Simulation summary

When triclinic Rb2CeCuF8 (rubidium cerium copper fluoride) in P-1, no. 2 is calculated with r2SCAN, the electron effective mass along a is 6.5 m₀.

When Zr3NbN4 in R-3m is calculated with r2SCAN, the R(450 nm) is 76 %, the R(550 nm) is 84 %, the R(633 nm) is 91 % and the R(650 nm) is 92 %.

As measured, PbTe (Fm-3m) has a smallest direct gap of 0.32 eV (rocksalt, 300 K, direct) and a band gap of 0.3 eV (rock-salt). We ran GW (G0W0 from r²SCAN) on rock-salt lead(II) telluride and found that its theoretical smallest direct gap is 1.24 eV, its VBM quasiparticle weight Z is 0.77, its spectral weight of the quasiparticle peak at the CBM is 0.79, its theoretical band gap with SOC is 0.29 eV and its theoretical minimum direct band gap with spin-orbit coupling is 0.29 eV.

When tetragonal intermetallic CaMgSn6 in P4/mmm, no. 123 is calculated with r2SCAN, the DOS at the Fermi level (SOC included) is 0.35 per eV per atom.

We ran r²SCAN+rVV10 on monoclinic C8H4Cu2IN5 in C2/c, no. 15 and found that its electron density-of-states effective mass is 9.4 m₀, its N_C (300 K) is 7.2e+20 cm⁻³, its gap to the next-higher conduction band is 0.00 eV, its m_h is 15 m₀, its density of states effective mass of holes is 11 m₀ and its effective density of states in the valence band at 300 K is 9.3e+20 cm⁻³.

When CaPt2O6 in P-31m is calculated with r2SCAN, the DOS at the Fermi level (SOC included) is 0.79 per eV per atom and the E_coh (SOC) is 4.44 eV/atom.

When triclinic Cu(C3H4O3N)2·2H2O in P-1, no. 2 is calculated with r²SCAN+rVV10, the elastic stiffness C11 is 40.0 GPa, the elastic stiffness C12 is 20.0 GPa, the elastic stiffness C13 is 15.5 GPa, the elastic stiffness C22 is 27.0 GPa, the elastic stiffness C23 is 15.9 GPa and the elastic stiffness C33 is 33.5 GPa.

When monoclinic Cs3Cr2SnCl9 (cesium chromium tin chloride) in C2, no. 5 is calculated with r²SCAN+U+rVV10, the effective density of states in the valence band at 300 K is 1.2e+19 cm⁻³, the splitting between the top valence band and the next same-spin band is 0.50 eV and the energy separation between the spin-up and spin-down valence-band maxima is 1.37 eV.

When monoclinic K4P2S6·4H2O in P21/c, no. 14 is calculated with r2SCAN, the first-neighbor distance r(H–O) is 0.97 Å, the first-neighbor distance r(P–S) is 2.02 Å and the first-neighbor distance r(K–O) is 2.76 Å.

When trigonal RbPaV2O8 (rubidium protactinium vanadium oxide) in P-3m1, no. 164 is calculated with r²SCAN shifted to the HSE06 gap, the absorption threshold for vertical transitions at α = 1 μm⁻¹ is 4.78 eV, the theoretical onset energy in excess of the band gap E_g is 0.07 eV, the absorption threshold for vertical transitions at α = 10 μm⁻¹ is 4.84 eV, the linear absorption coefficient (direct transitions, 589 nm) is 0.00 per μm and the ideal solar cell efficiency for a 0.5 μm thick absorber with direct absorption only is 0.0 %.

When hexagonal N3PTi4 in P63/mmc, no. 194 is calculated with r2SCAN, the interband contribution to ε_2 at 0.5 eV is 102, the interband contribution to ε_2 at 0.75 eV is 66, the interband contribution to ε_2 at 1 eV is 63, the interband contribution to ε_2 at 1.25 eV is 42, the interband contribution to ε_2 at 1.5 eV is 40 and the interband contribution to ε_2 at 2 eV is 14.

When orthorhombic NaLiCuF4 (sodium lithium copper fluoride) in Imma, no. 74 is calculated with r2SCAN, the cell volume per atom is 11 Å3/atom.

We ran r²SCAN shifted to the HSE06 gap + spin-orbit coupling on monoclinic YBiBr6 (yttrium bismuth bromide) in C2, no. 5 and found that its n_∞ is 2.11, its optical dielectric constant is 4.46, its n at 589 nm is 2.24, its optical anisotropy Δn in the long-wavelength limit is 0.061, its 589 nm birefringence is 0.077 and its Abbe value is 9.8.

When Sc3CuGa2 in P-3m1 is calculated with r2SCAN, the number of electrons in occupied 4p states per Ga atom is 2.7 and the occupied Ga 4p band centre relative to E_F is -2.40 eV.

We ran r2SCAN on tetragonal Y2Pt4CuGe3 (yttrium platinum copper germanide) in P-4m2, no. 115 and found that its number of electrons in occupied 4d states per Y atom is 2.0, its occupied Y 4d band centre relative to E_F is -2.83 eV, its number of electrons in occupied 5d states per Pt atom is 9.0, its occupied Pt 5d band centre relative to E_F is -4.01 eV, its number of electrons in occupied 3d states per Cu atom is 9.7 and its occupied Cu 3d band centre relative to E_F is -2.85 eV.

We ran r²SCAN+rVV10 on triclinic C10H12Br2O2 in P-1, no. 2 and found that its mean Bader basin volume V_Bader of C is 9.1 Å3, its mean Bader basin volume V_Bader of H is 6.0 Å3, its mean Bader basin volume V_Bader of O is 13.3 Å3 and its mean Bader basin volume V_Bader of Br is 37.3 Å3.

We ran r2SCAN on SrCaMg2Sn2 in P3m1 and found that its interband contribution to ε_2 at 3 eV is 15 and its interband contribution to ε_2 at 5 eV is 4.9.

When Mg3Pt12In in P4/mmm is calculated with r2SCAN, the maximum ρλ over the transport axes is 12.5 ×10⁻¹⁶ Ω m².

When monoclinic C2N3Zr8 in C2/m, no. 12 is calculated with r2SCAN, the elastic stiffness C44 is 88.4 GPa, the elastic stiffness C55 is 100 GPa, the elastic stiffness C66 is 89.4 GPa, the elastic stiffness C15 is 11.0 GPa, the elastic stiffness C25 is 8.4 GPa and the elastic stiffness C35 is 1.3 GPa.

We ran r2SCAN on hexagonal ErNi4B (erbium nickel boride) in P6/mmm, no. 191 and found that its maximum ρλ over the transport axes is 24.1 ×10⁻¹⁶ Ω m².

When tetragonal intermetallic La2NiZn7 in P-4m2, no. 115 is calculated with r2SCAN, the plasma frequency ω_p is 4.16 eV, the r.m.s. Fermi speed is 4.31 ×10⁵ m/s, the product of resistivity and mean free path is 13.0 ×10⁻¹⁶ Ω m², the minimum unscreened plasma frequency is 3.22 eV, the maximum plasma frequency is 4.56 eV and the ρ_0λ along the best axis is 10.8 ×10⁻¹⁶ Ω m².

We ran r2SCAN on tetragonal intermetallic YAu2Zn2 in I4/mmm, no. 139 and found that its number of electrons in occupied 4d states per Y atom is 2.2, its occupied Y 4d band centre relative to E_F is -2.72 eV, its number of electrons in occupied 5d states per Au atom is 9.7, its occupied Au 5d band centre relative to E_F is -5.16 eV, its number of electrons in occupied 3d states per Zn atom is 10 and its occupied Zn 3d band centre relative to E_F is -7.57 eV.

We ran r2SCAN on orthorhombic AsO5Ta in Pnma, no. 62 and found that its compression modulus is 122 GPa.

When Co2PtSi2 in P4/mbm is calculated with r2SCAN, the formation energy from the elements is -0.4 eV/atom.

When CuIrF6 in C2/c is calculated with r²SCAN+U, the magnitude of the Cu spin magnetic moment with spin-orbit coupling is 0.78 μB.

When TiMoB2 in Pmc21 is calculated with r2SCAN, the average Bader charge of Ti is 1.46 e, the average Bader charge of Mo is 0.51 e and the average Bader charge of B is -0.98 e.

When monoclinic intermetallic MnCo4Sn6 in Cm, no. 8 is calculated with r2SCAN, the cell volume per atom is 18 Å3/atom.

When orthorhombic Sr2TmNbO6 (strontium thulium niobium oxide) in Imm2, no. 44 is calculated with r2SCAN, the crystal density is 6.23 g/cc.

When hexagonal Nb6MnAs2 (niobium manganese arsenide) in P-62m, no. 189 is calculated with r2SCAN, the mean Bader basin volume V_Bader of Nb is 15.8 Å3, the mean Bader basin volume V_Bader of Mn is 15.2 Å3 and the mean Bader basin volume V_Bader of As is 19.8 Å3.

We ran r²SCAN+U on Zn2MnSbO6 in P21/m and found that its effective mass of electrons is 1.90 m₀.

When B2 CoGa in Pm-3m, no. 221 is calculated with r2SCAN, the unscreened free-carrier plasma energy ħω_p is 4.63 eV, the total solar absorptance of an opaque surface is 48 %, the T_lum (film thickness 10 nm) is 30 % and the interband ε_2 averaged over 800–2500 nm is 20.

When Mg8RuAg2 in Immm is calculated with r2SCAN, the density of states at the Fermi energy is 0.34 per eV per atom.